[r2SCAN+D3(BJ)] BaMgS2O8 (R-3), neutral Ba vacancy, 48-atom cell, from the pure elements: energy of formation = 12.36 eV
[r2SCAN+D3(BJ)-ATM] Cd₅ZnS₃Se₃ (No. 6), neutral cadmium-site vacancy (site 4 of 5), 24-atom simulation cell, with respect to the elemental phases: energy of formation = 4.08 eV